Calculated properties

1. ZrGeSi4N8 (R3m), -1% (11-20) biaxial strain: PBE lattice constant c 14.19 Å, density 4.809 g/cm³, mean distance to the nearest neighbour 1.862 Å, shortest distance from Si to its first shell of neighbours 1.753 Å, longest distance from Si to its first shell of neighbours 1.996 Å, strain normal to the (11-20) plane 0.527 %
2. SrTl (Pm-3m), +1.2% (001) biaxial strain: PBE density of states within about 0.2 eV of the Fermi level 0.574 states/eV per atom, mean Fermi velocity 7.728 10⁵ m/s, energy relative to the unstrained cell 1.810 meV/atom, mean in-plane stress, positive in tension 0.578 GPa